First-principles data

With HSE06, we obtain for SrZn6 (#123) a calculated band gap of 0.0 eV. With GW (G0W0@r2SCAN), we obtain for ordered ZnSe0.2Te0.8 (#8) (+3% strain along [001], no Poisson relaxation) a calculated band gap of 2.1 eV.